Calculations on the oxygen self-interstitial (O_i) in ordered Hf0.5Zr0.5O2 (Pc, #7) (net spin 1 μB at charge -1 and 0 μB at charge -2) with DD-r2SCAN (remark: one charge is never the lowest (negative U); such barriers missed their lab check, and real ones can be far lower) yield an Eb,n (classical, CC diagram, q = -1 before capture) of 0.69 eV and a non-radiative electron-capture barrier by Marcus theory, starting from charge state -1 of 0.92 eV.
With r2SCAN, we obtain for Ga on Si's site next to Zr on Si's site in α-quartz SiO2 (P3221) (net spin 1 μB at charge 0 and 0 μB at charge -1) (remark: the pair isn't bound at some charges; from an extrapolated curve; such barriers missed their lab check, and real ones can be far lower) an Eb,n (classical, CC diagram, q = 0 before capture) of 1.99 eV, a classical hole-capture energy barrier from the crossing of the configuration-coordinate curves, initial charge -1 of 0.02 eV and a Marcus hole-capture barrier, q = -1 of 0.00 eV.
With r2SCAN, we obtain for a vanadium-for-zinc substitution in B4 ZnO (net spin 1 μB at charge +2 and 2 μB at charge +1) (remark: from an extrapolated curve; such barriers missed their lab check, and real ones can be far lower) an Eb,n (classical, CC diagram, q = +2 before capture) of 0.06 eV, a non-radiative electron-capture barrier by Marcus theory, starting from charge state +2 of 0.06 eV and a Marcus hole-capture barrier, q = +1 of 0.00 eV.
Calculations on Ge on Zn's site in zinc-blende ZnS (F-43m) (net spin 1 μB at charge +1 and 0 μB at charge 0) with HISS (remark: from an extrapolated curve; such barriers missed their lab check, and real ones can be far lower) yield an Eb,n (classical, CC diagram, q = +1 before capture) of 0.48 eV.
With DD-r2SCAN, we obtain for a barium-for-zirconium substitution (BaZr) in monoclinic ZrO2 (P2_1/c, #14) (net spin 0 μB at charge 0 and 1 μB at charge -1) (remark: one charge is never the lowest (negative U); the carrier changes its orbital on the way; from an extrapolated curve; such barriers missed their lab check, and real ones can be far lower) an Eb,n (classical, CC diagram, q = 0 before capture) of 0.00 eV and a non-radiative electron-capture barrier by Marcus theory, starting from charge state 0 of 0.04 eV.
With HSE06, we obtain for a titanium interstitial (Ti_i) in zinc blende GaAs (F-43m, #216) (net spin 2 μB at charge +2 and 3 μB at charge +1) (remark: such barriers missed their lab check, and real ones can be far lower) an Eb,n (classical, CC diagram, q = +2 before capture) of 1.07 eV, a non-radiative electron-capture barrier by Marcus theory, starting from charge state +2 of 0.92 eV and a Marcus hole-capture barrier, q = +1 of 0.50 eV.
Calculations on an oxygen-for-carbon substitution (OC) in 3C-SiC (net spin 0 μB at charge +2 and 1 μB at charge +1) with r2SCAN (remark: such barriers missed their lab check, and real ones can be far lower) yield an Eb,n (classical, CC diagram, q = +2 before capture) of 0.06 eV and a non-radiative electron-capture barrier by Marcus theory, starting from charge state +2 of 0.06 eV.
Calculations on the fluorine-hydrogen pair (F_i–H_i) in bixbyite In2O3 (net spin 1 μB at charge +1 and 0 μB at charge 0) with HSE06 (remark: the host also self-traps holes; from an extrapolated curve; such barriers missed their lab check, and real ones can be far lower) yield a classical hole-capture energy barrier from the crossing of the configuration-coordinate curves, initial charge 0 of 0.08 eV and a Marcus hole-capture barrier, q = 0 of 0.10 eV.